r2SCAN predicts that Sc3As2Se (Immm) has a superconducting transition temperature for μ* = 0.10 of 0.00 K and a superconducting transition temperature for μ* = 0.16 of 0.00 K. PBEsol + spin-orbit coupling gives Li2CdSn (Fm-3m) a superconducting transition temperature for μ* = 0.10 of 2.6 K and a superconducting transition temperature for μ* = 0.16 of 1.3 K. r2SCAN predicts that Nb3Mo5 (Im-3m) has a superconducting transition temperature for μ* = 0.10 of 0.00 K and a superconducting transition temperature for μ* = 0.16 of 0.00 K. r2SCAN predicts that Mo2NiB2 (Immm) has a superconducting transition temperature for μ* = 0.10 of 0.00 K and a superconducting transition temperature for μ* = 0.16 of 0.00 K. r2SCAN gives antiperovskite La3AlN (Pm-3m) a superconducting transition temperature for μ* = 0.10 of 0.32 K and a superconducting transition temperature for μ* = 0.16 of 0.00 K. r2SCAN gives SrCu2Si2 (I4/mmm) a superconducting transition temperature for μ* = 0.10 of 0.00 K and a superconducting transition temperature for μ* = 0.16 of 0.00 K. PBEsol gives Pd5Se4 (P21/c) a superconducting transition temperature for μ* = 0.10 of 0.00 K and a superconducting transition temperature for μ* = 0.16 of 0.00 K. PBEsol + spin-orbit coupling predicts that MoIr3 (P6_3/mmc) has a superconducting transition temperature for μ* = 0.10 of 0.53 K and a superconducting transition temperature for μ* = 0.16 of 0.00 K.